Simulation summary

Calculations on AlBNAs [P3m1, no. 156] (on the lattice of AlBNP) with HLE17 yield a density of states within about 0.4 eV of the Fermi energy of 0.179 states/eV per atom.
Calculations on FeGa₂Al₆ [P6̄2m, no. 189] (spins parallel) with BEEF-vdW yield a density of states within about 0.4 eV of the Fermi energy of 0.344 states/eV per atom, a spin polarization P close to the Fermi level of 3.51 % and a max. atomic spin moment ms of 0.507 Bohr magnetons.
With HSE06, we obtain for UPdSb₂ [P4/nmm, no. 129] (remark: doubtful: the cells may be in different spin or electronic states, so their differences needn't come from the stated change) a density of states within about 0.4 eV of the Fermi energy of 0.436 states/eV per atom and a max. atomic spin moment ms of 2.016 Bohr magnetons.
Calculations on Au₇In₂Ga₂ [C2/m, no. 12] with GGA-PBEsol yield a density of states within about 0.4 eV of the Fermi energy of 0.284 states/eV per atom, a G_VRH of 19.43 GPa, a VRH Young's modulus of 54.83 GPa, a VRH Poisson's ratio of 0.411, a longitudinal sound speed in the polycrystalline material of 3.072 km s⁻¹ and an isotropic aggregate VS of 1.195 km s⁻¹.
With r²SCAN, we obtain for Ag3GeS4 [Pmn21] a density of states within about 0.4 eV of the Fermi energy of 0.594 states/eV per atom.
With GGA-PBEsol, we obtain for LaCoAl₄ [Cmcm, no. 63] a density of states within about 0.4 eV of the Fermi energy of 0.461 states/eV per atom.
Calculations on RhAgCu₆ [Pmm2, no. 25] with r²SCAN yield a density of states within about 0.4 eV of the Fermi energy of 0.475 states/eV per atom.
With HISS, we obtain for La₄Y₂Ge₃Se₃ [Cm, no. 8] a density of states within about 0.4 eV of the Fermi energy of 0.175 states/eV per atom.